Simulation summary

At the PBEsol+D3(BJ) level, the (010) facet of Sb<sub>4</sub>Se<sub>3</sub>Te<sub>3</sub> (C2/m, no. 12) (t<sub>film</sub> = 4.1 Å) shows a conduction band minimum below the vacuum level of 3.75 eV. At the DFT-LDA level, the (10-10) surface of LiCl (P63mc) (13.6 Å film) shows a conduction band minimum below the vacuum level of 2.22 eV.